{"compound": "gas-phase dissociative ionization e⁻ + GeMe3(CH2Ph) → GeMe3 + CH2Ph⁺ + 2 e⁻", "method": "PBE0-D3(BJ)//ωB97X-D3(BJ)", "remark": "not checked against measurements", "thermochemical threshold energy at 0 K [eV]": 10.14}
{"compound": "SiMe3(NEt2) adsorbed on bare β-Mo2N(001)", "system": "intact molecule, surface coverage 0.69 nm^-2", "method": "rev-vdW-DF2", "remark": "the same calculation in r2SCAN+rVV10 missed its lab check; the surface is metastable, as it has a lower form", "adsorption energy (negative if bound) [eV]": -1.11}
{"compound": "amorphous HfO2 surface carrying 6.7 × 10¹⁴ OH/cm²", "system": "band of the Hf-O stretch of OH bonded to Hf (3 modes per cell), slab model with a cell area of 1.2 nm²", "method": "r2SCAN+rVV10", "remark": "not checked against measurements; one small patch, and a learned potential made the glass", "infrared intensity (per cell, field normal to the surface) [km/mol]": 75}
{"compound": "NH2NH adsorbed on Ru(0001) precovered with 9.8 NH per nm²", "system": "1.02 nm² cell", "method": "rev-vdW-DF2", "remark": "this method missed its lab check on clean surfaces; the layer rearranges into a higher form than its reference, and a lower one may exist", "formation energy (against NH3(g) and H2(g)) [eV]": 1.77, "change in adsorption energy from the clean surface (positive if weaker) [eV]": 1.73}
{"compound": "ZnCl2 adsorbed on the hydroxylated α-Al2O3 (0001) surface (15.3 bridging OH nm⁻²)", "system": "intact molecule, surface coverage 0.73 nm^-2", "method": "HSE06-D3//r2SCAN+rVV10", "remark": "not checked against measurements", "adsorption energy (negative if bound) [eV]": -2.01}
{"compound": "amorphous indium gallium zinc oxide with an atomic ratio of In:Ga:Zn = 3:1:1", "system": "O atom (bonded to 3 In and 1 Zn; 3.68 Å from the defect) at an O vacancy holding one H (charge +1; as H on metal; the missing O was bonded to 1 In and 3 Zn; nearest metals Zn at 2.0 Å, Zn at 2.1 Å, Zn at 2.4 Å, In at 2.5 Å and In at 3.0 Å)", "method": "LAK on r2SCAN geometries", "remark": "such values missed their lab check; a learned potential made the glass", "quadrupole coupling C_Q of ¹⁷O [MHz]": 1.73}
{"compound": "gas-phase ion-pair formation e⁻ + MoCl5(SMe) → MoCl4(SMe)⁺ (rearranged) + Cl⁻ + e⁻", "method": "ωB97M-V//ωB97X-D3(BJ)", "remark": "not checked against measurements; spin-contaminated", "thermochemical threshold energy at 0 K [eV]": 5.96}
{"compound": "amorphous ZrO2 on amorphous Al2O3", "system": "O atom (bonded to 2 Al at 1.86 to 1.92 Å and 2 Zr at 2.16 to 2.25 Å; 0.2 Å into the amorphous ZrO2 from the interface) in a stack", "method": "PBEsol ΔSCF on HSE06 geometries", "remark": "atoms' shifts narrowly missed their lab check; one small model of the interface", "core-level O 1s binding-energy shift (relative to the mean line inside the amorphous ZrO2) [eV]": 1.30, "initial-state part of the O 1s shift (relative to the mean line inside the amorphous ZrO2) [eV]": 0.64, "final-state (screening) part of the O 1s shift (relative to the mean line inside the amorphous ZrO2) [eV]": 0.66}
{"compound": "reaction Mo((CH3)3CN)2(N(CH3)2)2* → Mo((CH3)3CN)2(CH3NCH2)(N(CH3)2)* + H* on Mo(321)", "method": "optB88-vdW//rev-vdW-DF2", "remark": "the same calculation in rev-vdW-DF2 missed its lab check; only an estimate, as no saddle converged; further bonds break past the saddle", "activation barrier from the adsorbed reactant [eV]": 0.59, "energy of the transition state relative to the gas-phase reactant [eV]": -4.08}
{"compound": "amorphous InGaZnO4 with 6.9 OH per nm²", "system": "reaction [C4H9S]* + HfCl4 → Cl* + [C4H9S]HfCl3 at a full inhibitor layer of butanethiol (bound by BuSH + OH* → C4H9S* + H2O; 5.2 per nm²), less one molecule per cell,, 1.16 nm² cell, gas at 10 Pa", "method": "transition-state theory on HSE06-D3(BJ)//r2SCAN+rVV10", "remark": "not checked against measurements; from a constrained structure, not a true saddle; in the adsorbed product the ligand only bridges to the surface; one patch of a glass that a learned potential made; the products lie above the transition state; the slab has a lower form; the top may be a constrained point on the way into the layer; with estimated vibrations", "log10 of the net rate per site in s⁻¹, ignoring competing reactions (150 °C)": -1.1, "log10 of the net rate per site in s⁻¹, ignoring competing reactions (250 °C)": 0.3, "log10 of the net rate per site in s⁻¹, ignoring competing reactions (350 °C)": 0.5}
{"compound": "gas-phase reaction e + C2H5 → CH3CH + H⁺ + 2e", "system": "parent molecule: ethyl radical", "method": "ωB97M-V//ωB97X-D3(BJ)", "remark": "not checked against measurements; a ground state's spin is unsure", "thermochemical threshold energy at 0 K [eV]": 18.04}
{"compound": "cubic ZrN (zirconium mononitride)", "space_group": "Fm-3m, no. 225", "system": "under uniaxial tension along [100], all other stress components relaxed", "method": "DFT-r2SCAN", "stiffness of the softest long-wavelength acoustic wave (at 5% tensile strain) [GPa]": 108.5, "stiffness of the softest long-wavelength acoustic wave (at 7.5% tensile strain) [GPa]": 94.4}
{"compound": "non-crystalline SiO2 bearing 4.1 surface OH groups per nm²", "system": "reaction O-H* + SiH(NMe2)3 → O-Si(NMe2)3* + H2 (first ligand exchange), computational cell spanning 1.45 nm^2", "method": "r2SCAN+rVV10", "remark": "one patch of a glass that a learned potential made", "highest occupied level of the slab (before the step, relative to vacuum) [eV]": -8.14, "lowest unoccupied level of the slab (before the step, relative to vacuum) [eV]": -1.94, "change in the cell's outward dipole (at the transition state, from the surface before the step) [e Å]": 0.55}
{"compound": "Ge(100)-(2×1):H,OH (one of each per dimer, OH at the same end of every dimer in a row)", "system": "band of the symmetric C-H stretch of CH3 bonded to Si (3 modes per cell) at the reacting site after the step O-H* + SiMe3(NMe2) → O-SiMe3* + HNMe2, slab model with a cell area of 1.3 nm²", "method": "rev-vdW-DF2", "remark": "the product may have lower forms", "mean length of the stretching bonds [Å]": 1.103}
{"compound": "Si(111) capped by a monolayer of H, one on each topmost Si", "system": "etch step (*Si)GeHF2 + H2O(g) → *SiH + GeHF2(OH)(g) (H2O breaking the last Ge-Si back bond), in-plane supercell area: 1.15 nm2", "method": "rev-vdW-DF2//r2SCAN+rVV10", "remark": "r2SCAN+rVV10 missed its lab check on barriers", "activation barrier (from the adsorbed state) [eV]": 1.85, "transition-state energy (relative to the separated reactants) [eV]": 1.63, "reverse barrier (from the adsorbed products) [eV]": 1.60, "overall barrier (largest rise from any state to a later one, desorption included) [eV]": 1.85}
{"compound": "(3-aminopropyl)triethoxysilane adsorbed on hydroxylated monoclinic ZrO2(-111), with 4.5 bridging OH per nm²", "system": "intact molecule, surface coverage 0.75 nm^-2", "method": "r2SCAN+rVV10", "remark": "a bond of the surface opens", "deformation energy of the surface [eV]": 0.44, "deformation energy of the adsorbate [eV]": 0.11, "interaction energy of the deformed adsorbate and surface [eV]": -2.71, "nonlocal dispersion term of the adsorption energy [eV]": -0.69}
{"compound": "a single Ir adatom on two layers of pseudomorphic Ru on Ir(111)", "method": "transition-state theory on PBEsol with r2SCAN+rVV10's prefactor", "remark": "not checked against measurements; the added element's arrangement is assumed", "rate per path of hopping in the easiest direction (25 °C) [s⁻¹]": 57, "rate per path of hopping in the easiest direction (100 °C) [s⁻¹]": 8000, "rate per path of hopping in the easiest direction (250 °C) [s⁻¹]": 2.2e+06, "rate per path of hopping in the easiest direction (400 °C) [s⁻¹]": 5e+07}
{"compound": "Mo2C", "space_group": "Pbcn", "system": "Cu on C's site", "method": "optB86b-vdW on r2SCAN geometries", "remark": "not checked against measurements", "solution energy (against bulk Cu and diamond) [eV]": 4.57}
{"compound": "aqueous In-P scission with HF2⁻ as the etching species (In(OH)2(H2O)-PH2 cluster for InP)", "system": "3 additional explicit waters, etchant concentration 1 mol/L, via initial coordination of the entering group to the metal", "method": "LC-ωPBE-D3(BJ)/SMD//B3LYP-D4", "remark": "this method missed its lab check; includes the metal's uptake of water; the metal may hold too few waters", "Gibbs energy of the reactant complex relative to the separated reactants (25 °C) [kJ/mol]": -13.5, "Gibbs energy of the first transition state relative to the separated reactants (In-F forms, 25 °C) [kJ/mol]": 8.8, "Gibbs energy of the first intermediate relative to the separated reactants (with the bond whole and a new group other than water on the metal, 25 °C) [kJ/mol]": -23.6, "Gibbs energy of the second transition state relative to the separated reactants (H transfer, 25 °C) [kJ/mol]": 34.9, "Gibbs energy of the second intermediate relative to the separated reactants (with the bond whole and a new group other than water on the metal, 25 °C) [kJ/mol]": 3.0, "Gibbs energy of the third transition state relative to the separated reactants (In-P breaks, 25 °C) [kJ/mol]": 13.1}
{"compound": "gas-phase dissociative electron attachment e⁻ + AlHPh → AlPh + H⁻", "method": "ωB97M-V//ωB97X-D3(BJ)", "remark": "not checked against measurements", "thermochemical threshold energy at 0 K [eV]": 1.07}
{"compound": "CH2CH2CHC(ads) on Rh(211)", "method": "r2SCAN+rVV10//rev-vdW-DF2", "remark": "the same calculation in rev-vdW-DF2 missed its lab check; the slab's lower magnetic state isn't used", "formation energy (against CH4(g) and H2(g)) [eV]": 3.13}
{"compound": "amorphous In-Zn oxide (In:Zn = 1:3)", "system": "H atom (of a hydroxyl; nearest O at 0.972 and 2.11 Å; its O has Zn at 2.12 Å (which has 5 O), Zn at 2.14 Å (4 O), In at 2.25 Å (5 O)) at an O vacancy holding two H (charge +2; as one H on metal and a hydroxyl; the missing O was bonded to 1 In and 3 Zn; nearest metals Zn at 2.0 Å, Zn at 2.3 Å, Zn at 2.4 Å, In at 2.4 Å and Zn at 3.2 Å)", "method": "DFT-r2SCAN", "remark": "such values missed their lab check, which had only other elements; a learned potential made the glass", "quadrupole coupling C_Q of ²H [MHz]": 0.276, "field-gradient asymmetry η": 0.04}
{"compound": "Ca2Cu2Ga", "space_group": "Immm", "system": "r2SCAN structure, axes a < b < c", "method": "HSE06 + Boltzmann transport with a constant relaxation time", "remark": "the same calculation in r2SCAN missed its lab check on Hall coefficients for a constant mean free path; the mean Hall coefficient's sign depends on the scattering that is assumed; so anisotropic that a polycrystal's value can lie far from the mean", "ordinary weak-field Hall coefficient at 295 K (negative if electron-like) (field along a) [×10⁻¹⁰ m³/C]": -4.72, "ordinary weak-field Hall coefficient at 295 K (negative if electron-like) (field along b) [×10⁻¹⁰ m³/C]": 0.061, "ordinary weak-field Hall coefficient at 295 K (negative if electron-like) (field along c) [×10⁻¹⁰ m³/C]": 0.946, "ordinary weak-field Hall coefficient at 295 K (negative if electron-like) (averaged over directions) [×10⁻¹⁰ m³/C]": -1.24}
{"compound": "amorphous indium gallium zinc oxide with an atomic ratio of In:Ga:Zn = 3:1:2", "system": "In atom (bonded to 6 O; 2.62 Å from the defect) at interstitial H (charge +1; as a hydroxyl; nearest metals Zn at 2.3 Å, Zn at 2.4 Å, In at 2.6 Å, In at 2.6 Å and In at 2.8 Å)", "method": "HSE06 on r2SCAN geometries", "remark": "such values missed their lab check, which had only other elements; a learned potential made the glass", "quadrupole coupling C_Q of ¹¹⁵In [MHz]": 249}
{"compound": "a-In-Zn-O (cation ratio In:Zn = 2:1)", "system": "Zn atom (neighbours O at 1.97, 1.98, 1.98 and 2.01 Å; H at 1.72 Å; nearest metal Zn at 2.80 Å; 1.72 Å from the defect) at interstitial H (charge 0; as H on metal; nearest metals Zn at 1.7 Å, In at 2.3 Å, Zn at 2.4 Å, Zn at 2.6 Å and In at 3.2 Å)", "method": "DFT-r2SCAN", "remark": "a learned potential made the glass; the structure isn't a minimum in HSE06; this form is never the stable one in HSE06", "net s spin on the atom (in its PAW sphere) [electrons]": -0.014, "net p spin on the atom (in its PAW sphere) [electrons]": -0.010, "net d spin on the atom (in its PAW sphere) [electrons]": 0.104}
{"compound": "Ca3Ti2O7 member of the Ruddlesden-Popper homologous series", "system": "sp. gr. Cmc21, zero external stress, indexed on the ideal Ruddlesden-Popper cell, b ≥ a", "method": "DFT (LDA)", "remark": "not checked against measurements", "mean polar displacement of Ti along a [Å]": 0.041, "mean polar displacement of Ti along b [Å]": 0.041, "mean polar displacement of Ti along c [Å]": 0.000}
{"compound": "the gas-phase dissociative electron attachment e⁻ + Me2S → SMe⁻ + CH3", "system": "parent molecule: dimethyl sulfide", "method": "ωB97M-V//ωB97X-D3(BJ)", "remark": "not checked against measurements", "thermochemical threshold energy at 0 K [eV]": 1.32}
{"compound": "Si dangling bond (backed by two Ge and one Si) with added O near the interface of HfO2/SiO2 on Si0.75Ge0.25(001) strained to Si", "system": "0.6 Å deep in Si0.75Ge0.25 from interface 4, the bottom (001) face of Si0.75Ge0.25 in contact with SiO2", "method": "DFT-r2SCAN", "remark": "one site in one model; shallow levels aren't counted; a lower structure may be missing; the passivant also bonds to other atoms", "stable charge across the gap of Si0.75Ge0.25 [e]": -1}
{"compound": "the gas-phase dissociative electron attachment e⁻ + SiN → Si⁻ + N", "system": "parent molecule: silicon mononitride", "method": "r2SCAN-D4//ωB97X-D3(BJ)", "remark": "not checked against measurements", "thermochemical threshold energy at 0 K [eV]": 3.00}
{"compound": "Sn on Ga's site with added H near the interface of amorphous Al2O3 on amorphous InGa3Zn2O8", "system": "2.2 Å into the amorphous InGa3Zn2O8 from interface 1", "method": "DFT-HSE06", "remark": "one site in one model", "net spin moment (charge state +2) [μB]": 0.00}
{"compound": "Ge–Ge bond scission by H2F3⁻ in water for the germanium model cluster Ge(GeH3)(OH)2–GeH3", "system": "3 additional explicit water molecules, 1 M etchant, associative mechanism", "method": "ωB97M-V/C-PCM//B3LYP-D4", "remark": "this method missed its lab check", "Gibbs energy of the reactant complex relative to the separated reactants (25 °C) [kJ/mol]": 36.2, "Gibbs energy of the first transition state relative to the separated reactants (Ge-F forms, 25 °C) [kJ/mol]": 49.3, "Gibbs energy of the first intermediate relative to the separated reactants (adduct, 25 °C) [kJ/mol]": 40.0, "Gibbs energy of the second transition state relative to the separated reactants (Ge-Ge breaks, 25 °C) [kJ/mol]": 111.2, "Gibbs energy of the second intermediate relative to the separated reactants (with the bond broken and a new group on the center, 25 °C) [kJ/mol]": 113.9, "Gibbs energy of the third transition state relative to the separated reactants (2 H transfers, 25 °C) [kJ/mol]": 117.7}
{"compound": "Nb3Ga2", "space_group": "P4/mbm", "system": "r2SCAN structure", "method": "r2SCAN + Boltzmann transport with a constant mean free path", "remark": "this method missed its lab check; so anisotropic that a polycrystal's value can lie far from the mean", "ordinary weak-field Hall coefficient at 295 K (negative if electron-like) (field along a) [×10⁻¹⁰ m³/C]": 6.08, "ordinary weak-field Hall coefficient at 295 K (negative if electron-like) (field along c) [×10⁻¹⁰ m³/C]": -3.44, "ordinary weak-field Hall coefficient at 295 K (negative if electron-like) (averaged over directions) [×10⁻¹⁰ m³/C]": 2.91}